Simulation summary

compound, symmetry, case, method, result
hafnium molybdenum nitride (HfMoN2), "P-6m2, hexagonal", "(11-20) face, 4.5 Å thin film", PBEsol, surface energy σ 1.86 J m⁻²
Heusler MnNi2Sn, "Fm-3m, cubic", "Mg_Mn, 25% Mg substitution", PBEsol, cell length a 5.991 angstrom; avg. dopant–NN distance (8 neighbors) 2.650 angstrom; per-atom volume change ΔV/V_0 1.505 %